Simulation summary

Q: What does transition-state theory on RPBE-D3(0) on r2SCAN+rVV10 geometries give for one P atom on a free-standing hexagonal BN monolayer with one N atom and its three nearest neighbours removed and the 6 atoms at the pore edge replaced by O (remark: not checked against measurements; the atom probably desorbs more easily than it passes; assumes that the spin changes freely; rough, by a factor of ten or more; no tunnelling)?
A: The log₁₀(k/s⁻¹) for through-sheet barrier crossing from the landing site at 25 °C is -25.6 and the log₁₀(k/s⁻¹) for through-sheet barrier crossing from the landing site at 400 °C is -5.3.